Sr_Ge in ordered GeSe₀.₇₅S₀.₂₅ in P1̄ (ordered alloy, Wyckoff position 2i with 1 S and 2 Se neighbors at an average distance of 2.53 Å) was studied in r²SCAN+rVV10 with HSE06 band edges, where its only thermodynamically stable charge state equals 0.00 e.
Within r²SCAN+rVV10 with HSE06 band edges, Sc_Bi in rhombohedral Bi₂Se₃ (remark: this method missed its lab check) is found to have an only thermodynamically stable charge state of 0.00 e.
N on As's site in Al4Sb3As in P-43m (an ordered alloy) was studied in HSE06, where its only thermodynamically stable charge state equals 0.00 e.